Simulation summary

formula & symmetry & case & theory & remark & result \\
\hline
Sn5S4Te & R-3m & - & DFT-r2SCAN & - & volume per atom 25.9 A^3/atom \\
La2Au4Zn3Cd & C222 & - & DFT-r2SCAN & - & heat of formation -0.61 eV atom⁻¹ \\
Cd4SSeTe2 & Pmm2 & - & rVV10 & - & heat of formation -0.37 eV atom⁻¹ \\
CrCoSe2 & P-31m & - & DFT-r2SCAN & doubtful & C44 34.26 GPa; VRH Poisson's ratio 0.348; longitudinal wave velocity of the polycrystalline aggregate 4.700 km/s; vt (polycrystal) 2.270 km/s; θD from the mean sound velocity 294.9 K \\
Si3C & C2/m & - & GFN1-xTB (tight binding) & - & volume per atom 16.3 A^3/atom \\
Ba2InPO6 & Fm-3m & biaxially strained by +2.25% in the (001) plane, cell otherwise fixed & DFT-PBEsol & - & ΔE vs. the undeformed cell 13.30 meV/atom; mean biaxial stress (tension positive) 7.255 GPa \\
ZrTaAlC & P63mc & - & DFT-PBEsol & - & C33 276.6 GPa; C44 130.5 GPa; VRH Poisson's ratio 0.216; longitudinal wave velocity of the polycrystalline aggregate 6.221 km/s; vt (polycrystal) 3.744 km/s; θD from the mean sound velocity 495.8 K \\
NbInPb & Cmcm & - & BEEF-vdW & - & heat of formation 0.34 eV atom⁻¹ \\
Mg2CdZn2Te5 & I-4m2 & - & OFR2 & - & volume per atom 31.0 A^3/atom \\
BaMg2N2 & P-3m1 & at 3 GPa & PET-OMat-S+D3(BJ) (machine-learned potential) & - & volume per atom 15.2 A^3/atom \\
Mn2F3I & Cm & - & HSE06+D3 & not the ground state; without LO-TO splitting & maximum zone-center phonon frequency (no LO-TO splitting) 472 cm-1 \\
TaCoAl5 & P4/mmm & - & DFT-PBEsol & - & C33 257.1 GPa; C44 75.75 GPa; VRH Poisson's ratio 0.260; longitudinal wave velocity of the polycrystalline aggregate 6.338 km/s; vt (polycrystal) 3.610 km/s; θD from the mean sound velocity 483.4 K \\